formula; space group; case; functional; remark; bond length d of the most stretched Ni–Ni pair at a tensile strain of 4.1% [Å]
nickel monosilicide; Pnma, no. 62; MnP structure with b < a < c, under uniaxial tensile stress in the [101] direction; r2SCAN; past the peak, where the crystal may have given way; 2.743